First-principles data

r²SCAN+D4 gives a neutral Se vacancy (site 1 of 4) in Cd3ZnSe4 (Pm) (32-atom cell, from the pure elements) (remark: doubtful: it includes the strain energy of another functional's geometry) an E_f of 3.0 eV.